First-principles data

reaction acac* → CH3C(CH)O* + CH3CO* on Mo(110), acac: acetylacetonate / r²SCAN+rVV10//rev-vdW-DF2 (remark: the same calculation in rev-vdW-DF2 missed its lab check) / activation barrier from the adsorbed reactant: 0.45 eV
MoCl3 adsorbed on Mo/N-terminated β-Mo2N(001) / detailed balance with unit sticking on rev-vdW-DF2 (remark: this method missed its lab check on binding energies; some starts fell apart, so it may be short-lived) / log10 of the desorption rate constant in s⁻¹ (200 °C): -37.0 / log10 of the desorption rate constant in s⁻¹ (300 °C): -27.3 / log10 of the desorption rate constant in s⁻¹ (400 °C): -20.6
interstitial H near the interface of Hf0.5Zr0.5O2/SiO2 on Si(001), 0.3 Å into the amorphous SiO2 from interface 4, the lower (001) face of Si against SiO2, bonded to 1 O at charge +1, bonded to 1 Si at charge -1 / DFT-HSE06 (remark: one site in one model; one charge is only metastable; this method missed its lab check; includes rebonding) / mass-weighted displacement ΔQ between the charge states (+1/0): 6.8 amu^½ Å
C₂H₄ on Si(110) whose top Si atoms each carry one H, coverage 0.80 per nm², reacted: C2H5 (with H from the surface, on Si) / RPBE-D3//r²SCAN+rVV10 (remark: not checked against measurements; other products may be lower) / reactive adsorption energy from the gas (negative if exothermic): -1.39 eV
amorphous In-Ga oxide (In:Ga = 3:1), Ga atom (neighbours O at 1.94, 1.95, 1.95 and 1.98 Å; H at 1.66 Å; nearest metal In at 2.96 Å; 1.66 Å from the defect) at an O vacancy holding two H (charge 0; as two H on metals; the missing O was bonded to 2 In and 2 Ga; nearest metals Ga at 2.1 Å, In at 2.1 Å, Ga at 2.2 Å, In at 2.5 Å and Ga at 3.3 Å) / HSE06 on r²SCAN geometries (remark: such values missed their lab check; a learned potential made the glass) / quadrupole coupling C_Q of ⁷¹Ga: 22.8 MHz / field-gradient asymmetry η: 0.35
amorphous SiO2 with 4.1 F per nm², reaction Si* + F* + HCl(g) → SiCl* + HF(g) at a top Si atom (originally bonded to 3 O and 1 F), 1.45 nm² cell / HSE06-D3(BJ)//r²SCAN+rVV10 (remark: not checked against measurements; one patch of a glass that a learned potential made) / reaction energy of the ligand's uptake: 0.47 eV
Mg₃Pd [P6₃cm, #185], r2SCAN structure / PBEsol + Boltzmann transport with a constant mean free path (remark: the same calculation in r2SCAN missed its lab check) / ordinary weak-field Hall coefficient at 295 K (negative if electron-like) (field along a): 0.952 ×10⁻¹⁰ m³/C / ordinary weak-field Hall coefficient at 295 K (negative if electron-like) (field along c): -1.11 ×10⁻¹⁰ m³/C / ordinary weak-field Hall coefficient at 295 K (negative if electron-like) (averaged over directions): 0.265 ×10⁻¹⁰ m³/C
rhombohedral indium monoselenide, phosphorus on the selenium site, on the 3a site with 3 In neighbours at a mean 2.65 Å / r²SCAN+rVV10 with HSE06 band edges (remark: may be too deep; only probably shallow; this method missed its lab check) / transition level above valence band (0/-1): 0.06 eV / transition level below conduction band (0/-1): 1.10 eV